First-principles data

We ran TASK on an As vacancy with added Cl near the interface of Al2O3 on cation-terminated In0.5Ga0.5As(001) (2.0 Å into the In0.5Ga0.5As from interface 1, the upper cation-terminated (001) face of In0.5Ga0.5As against Al2O3) (remark: one site in one model; one charge is only metastable; the same calculation in HSE06 missed its lab check) and found that its Fermi level position above the In0.5Ga0.5As VBM where the stable charge state changes between +2 and +1 is 0.87 eV.